4H-silicon carbide in P6_3mc, #186, Li on the C site (Li_C), 4H polytype, C k site, charge state -1, off-site Li resembling an interstitial-vacancy pair, free-carrier scattering neglected, directionally averaged by r2SCAN + T-matrix and Boltzmann transport (remark: this method missed its lab check on dopants that give free carriers; the defect's scattering is probably a little low; rough, as it's largely extrapolated to long waves) => lattice thermal conductivity κL (300 K, 1e21 defects/cm³) 82.9 W m-1 K-1